Simulation summary

carbon at the (11-21)[1-100] symmetric tilt grain boundary in hcp ruthenium, Ru-site substitution at the site of greatest compression, GB area per solute 0.84 nm²
functional: DFT (r2SCAN)
remark: this method missed its lab check; the solute relaxes over 1 Å off that site
solute trapping energy relative to an interstitial site in bulk Ru, negative if trapped: 1.51 eV